[r2SCAN+U+V] trirutile LiFe₂F₆ in P4₂nm, element: Fe: average U value from linear response theory with r²SCAN = 5.03 eV, r2SCAN linear-response inter-site V averaged over the ligands = 0.86 eV
[r2SCAN+U+V] Cr₂F₅ in C2/c, element: Cr: average U value from linear response theory with r²SCAN = 5.76 eV, r2SCAN linear-response inter-site V averaged over the ligands = 1.40 eV
[r2SCAN+U+V] Mn₂CrCl₆ in Pnnm, element: Cr: average U value from linear response theory with r²SCAN = 5.54 eV, r2SCAN linear-response inter-site V averaged over the ligands = 0.33 eV
[r2SCAN+U+V] MnCrCl₄ in Fdd2, element: Cr: average U value from linear response theory with r²SCAN = 5.35 eV, r2SCAN linear-response inter-site V averaged over the ligands = 0.19 eV